{"compound": "Ba4In8AsP7", "space_group": "P3m1", "method": "r2SCAN+rVV10", "magnetic moment per atom [μB per atom]": 0.00}
{"compound": "Na-Ca-Pd compound Na8CaPd", "space_group": "Cmcm, no. 63", "method": "DFT-r2SCAN", "magnetic moment per atom [μB per atom]": 0.00}
{"compound": "Ca-Cd-Bi compound Ca2CdBi2", "space_group": "Pm, no. 6", "method": "r2SCAN+rVV10", "magnetic moment per atom [μB per atom]": 0.00}
{"compound": "aluminum molybdenum oxide AlMoO3", "space_group": "R3c, no. 161", "method": "r2SCAN+U", "magnetic moment per atom [μB per atom]": 0.00}
{"compound": "barium hafnium arsenide Ba4HfAs4", "space_group": "P-43n, no. 218", "method": "r2SCAN+rVV10", "magnetic moment per atom [μB per atom]": 0.00}
{"compound": "Zn-Al compound Zn3Al", "space_group": "Pm-3m, no. 221", "method": "DFT-r2SCAN", "magnetic moment per atom [μB per atom]": 0.00}
{"compound": "Sn4Se3S", "space_group": "R-3m", "method": "r2SCAN+rVV10", "magnetic moment per atom [μB per atom]": 0.00}
{"compound": "Ge7Si5", "space_group": "P31m, no. 157", "method": "DFT-HSE06", "magnetic moment per atom [μB per atom]": 0.00}